DFT results

| crystal | space group | theory | theoretical smallest direct gap [eV] |
|---|---|---|---|
| Sb3GaAs4 | R3m | PBE+D3(BJ) | 0.409 |